Simulation summary

With DFT (r2SCAN), we obtain for an In atom (bonded to 5 O; 3.92 Å from the defect) at an O vacancy holding one H (charge +1; as H on metal; the missing O was bonded to 3 In and 1 Zn; nearest metals In at 1.8 Å, In at 2.5 Å, In at 2.8 Å, In at 2.9 Å and Zn at 3.0 Å) in amorphous InGaZnO4 of low density (5.53 g/cm³) (remark: not checked against measurements; a learned potential made the glass; without the cell's charged background, about 0.2 eV higher per unit of positive charge; with the core hole its sign may differ) an In 1s BE shift (initial state only) vs. mean In BE of the defect-free film of 0.01 eV and a ΔE_B(In 1s, initial state) with respect to the same site in the defect-free cell of -0.12 eV.

With DFT (r2SCAN), we obtain for an In atom (with a share of the trapped electrons; neighbours O at 2.08, 2.13 and 2.14 Å; nearest metal In at 2.66 Å; 4.4 Å from the defect) at interstitial H (charge -1; as a hydroxyl; nearest metals Zn at 2.2 Å, Zn at 2.3 Å, In at 2.5 Å, Zn at 2.7 Å and Zn at 2.9 Å) in non-crystalline In–Ga–Zn oxide with [In]:[Ga]:[Zn] = 1:1:4 (remark: not checked against measurements; a learned potential made the glass; metals trap two of the electrons, and in HSE06 such forms are almost never as stable as charge +1; includes a lasting rearrangement of the glass; without the cell's charged background, about 0.2 eV higher per unit of positive charge; with the core hole its sign may differ) an In 1s BE shift (initial state only) vs. mean In BE of the defect-free film of 0.15 eV and a ΔE_B(In 1s, initial state) with respect to the same site in the defect-free cell of 0.01 eV.

With DFT (r2SCAN), we obtain for an In atom (bonded to 5 O; 3.27 Å from the defect) at interstitial H (charge +1; as a hydroxyl; nearest metals Zn at 2.5 Å, In at 2.6 Å, Ga at 2.6 Å, In at 2.7 Å and In at 3.0 Å) in non-crystalline In–Ga–Zn oxide with [In]:[Ga]:[Zn] = 4:1:1 (remark: not checked against measurements; a learned potential made the glass; without the cell's charged background, about 0.2 eV higher per unit of positive charge; with the core hole its sign may differ) an In 1s BE shift (initial state only) vs. mean In BE of the defect-free film of -0.18 eV and a ΔE_B(In 1s, initial state) with respect to the same site in the defect-free cell of -0.37 eV.

With DFT (r2SCAN), we obtain for an In atom (bonded to 5 O; 3.00 Å from the defect) at interstitial H (charge +1; as a hydroxyl; nearest metals Zn at 2.5 Å, Zn at 2.6 Å, In at 2.7 Å, In at 3.0 Å and Zn at 3.3 Å) in non-crystalline In–Ga–Zn oxide with [In]:[Ga]:[Zn] = 5:1:6 (remark: not checked against measurements; a learned potential made the glass; without the cell's charged background, about 0.2 eV higher per unit of positive charge; with the core hole its sign may differ) an In 1s BE shift (initial state only) vs. mean In BE of the defect-free film of 0.36 eV and a ΔE_B(In 1s, initial state) with respect to the same site in the defect-free cell of 0.07 eV.